Calculated properties

Calculations on an In atom (bonded to 5 O at 2.09 to 2.35 Å) in amorphous 10:1:1 indium-gallium-zinc oxide (quenched structure 5, no defects) with r2SCAN (remark: such values missed their lab check, which had only other elements; a learned potential made the glass) yield a ¹¹⁵In NQCC (C_Q) of -249 MHz and a quadrupole asymmetry parameter η of 0.11. Calculations on gaseous Ta(NMe2)2 (name: bis(dimethylamido)tantalum) with binary-encounter-Bethe (BEB) theory on G0W0 levels//ωB97X-D3(BJ) (remark: not checked against measurements) yield a peak electron-impact TICS of 25.1 Å² and an electron energy at the peak of the ionisation cross section of 66 eV. With r²SCAN + T-matrix and Boltzmann transport, we obtain for Ge(Zn) in zinc telluride (uncharged defects, concentration 1×10^20 cm^-3) (remark: this method missed its lab check) a 200 K lattice thermal conductivity of 10.1 W m⁻¹ K⁻¹, a 400 K lattice thermal conductivity of 5.81 W m⁻¹ K⁻¹ and a 600 K lattice thermal conductivity of 4.04 W m⁻¹ K⁻¹. With LAK on r²SCAN geometries, we obtain for an O atom (bonded to 3 Ga and 1 Zn; to 3 Ga without the defect; 3.78 Å from the defect) at interstitial H (charge -1; as a hydroxyl; nearest metals Ga at 2.4 Å, Ga at 2.6 Å, Ga at 2.7 Å, Zn at 3.0 Å and Ga at 3.2 Å) in Ga-Zn-O in the amorphous phase (Ga:Zn at. ratio 5:1) (remark: such values missed their lab check; a learned potential made the glass; metals trap two of the electrons) a ¹⁷O quadrupolar coupling constant C_Q of 4.44 MHz. Calculations on a Zn atom (bonded to 4 O; to 3 O without the defect; 3.77 Å from the defect) at an O vacancy holding one H (charge -1; as H on metal; the missing O was bonded to 2 Ga and 1 Zn; nearest metals Ga at 1.4 Å, Zn at 1.8 Å, Ga at 2.2 Å, Ga at 3.1 Å and Ga at 3.2 Å) in Ga-Zn-O in the amorphous phase (Ga:Zn at. ratio 2:1) with LAK on r²SCAN geometries (remark: such values missed their lab check; a learned potential made the glass; metals trap two of the electrons) yield a QCC C_Q for Zn-67 of -28.2 MHz. Calculations on the reaction H2O2* → 2 OH* on Rh(111) precovered with 1.3 hfac per nm² (1.57 nm² cell, hfac: hexafluoroacetylacetonate) with harmonic transition-state theory on optB88-vdW//rev-vdW-DF2 (remark: the same calculation in rev-vdW-DF2 missed its lab check on clean surfaces' barriers; an adsorbed state may be short-lived; the saddle is mainly another motion than the bond's breaking) yield a log10 k_fwd (s⁻¹) at 200 °C of 11.9, a log10 k_fwd (s⁻¹) at 300 °C of 11.9 and a log10 k_fwd (s⁻¹) at 400 °C of 11.9. With HSE06 on r²SCAN geometries, we obtain for an O atom (bonded to 2 Ga and 2 Zn at 1.88 to 2.15 Å) in Ga-Zn-O in the amorphous phase (Ga:Zn at. ratio 1:2) (quenched structure 7, no defects) (remark: such values missed their lab check; a learned potential made the glass) a ¹⁷O quadrupolar coupling constant C_Q of 3.86 MHz. Calculations on Al on Sc's site next to interstitial H in cubic Sc2O3 [Ia-3] (charge +1, C1 symmetry, local vibrational mode: the highest of 3, mainly a stretch of O-H) with HSE06 at r²SCAN's lattice (remark: rough, as the stretch pulls hard on its neighbours) yield a harmonic vibrational wavenumber of 3320 1/cm.